Simulation summary

tetragonal In2WO6 (I-42m, #121)
functional: DFT-PBEsol
incompressibility: 147 GPa

rhombohedral Au4AgCuAl2 (R-3m, #166)
functional: MACE-MPA-0 (machine-learned potential)
incompressibility: 120 GPa

monoclinic SnIrSSe3 (Pm, #6)
functional: r2SCAN+rVV10
incompressibility: 57 GPa

tetragonal titanium monoboride (TiB) (I41/amd, #141)
functional: DFT-PBEsol
incompressibility: 220 GPa

orthorhombic YPtMn (Pmma, #51)
functional: DFT-PBEsol
remark: not the ground state
incompressibility: 115 GPa

tetragonal Pu3Ga (P4mm, #99)
functional: PET-OMat-S (machine-learned potential)
incompressibility: 51 GPa

tetragonal Zr4RhFe (I422, #97)
functional: PET-OMat-S (machine-learned potential)
incompressibility: 115 GPa

hexagonal ordered Si0.5Ge0.5 (P63mc, #186)
functional: PET-OMat-S (machine-learned potential)
incompressibility: 73 GPa

cubic perovskite BaNbO3, at 2 GPa
functional: DFT (LDA)
incompressibility: 213 GPa

Ba4Mg3Cu (P4/mmm)
functional: DFT-r2SCAN
incompressibility: 18 GPa

LaYAgAl (P4mm)
functional: PET-OMat-S (machine-learned potential)
incompressibility: 54 GPa

monoclinic AuIn (P21/m, #11)
functional: DFT-r2SCAN
incompressibility: 85 GPa